{"compound": "TaTe2", "space_group": "P6_3/mmc", "system": "freestanding sheet, 1 layer", "method": "PBE+D3(BJ)", "energy of cleavage [J/m²]": 0.69}
{"compound": "Ni3CoSi8", "space_group": "Cmmm", "system": "neutral silicon vacancy defect (next to 4 Ni), 24-atom cell", "method": "PBE", "DOS near EF (about ±0.4 eV) [states/eV per atom]": 0.264}
{"compound": "GaInAs2", "space_group": "P3m1", "method": "HSE06", "calculated largest energy gap near the Fermi level [eV]": 0.563, "calculated occupied-unoccupied gap [eV]": 0.563, "lab value": "Ga0.5In0.5As (alloy, F-43m): band gap = 0.72 eV (polycrystal, 300 K, direct, n = 5e16 to 2.5e18 cm-3, photoconductivity)"}
{"compound": "BeZnO2", "space_group": "P3m1", "system": "(11-20) surface, 8.9 Å film", "method": "optB86b-vdW", "E_vac − E_VBM [eV]": 6.17}
{"compound": "Ca2SnO4", "space_group": "Pbam", "system": "(010) surface, 4.8 Å film", "method": "PBEsol", "electron affinity χ [eV]": 2.26}
{"compound": "Ni4GeSi", "space_group": "Pmn21", "system": "neutral Ni vacancy (site 2 of 4), 24-atom cell, from the pure elements", "method": "PET-OMat-S (machine-learned potential)", "defect formation enthalpy ΔHf [eV]": 1.04}
{"compound": "CuPt-ordered Ga2PAs", "system": "(11-20) surface plane, 8.0 Å film", "method": "WC", "surface energy σ [J/m²]": 0.74}
{"compound": "ZnMg4O5", "space_group": "Immm", "system": "(010) surface plane, 6.3 Å film", "method": "LDA", "E_vac − E_VBM [eV]": 5.20}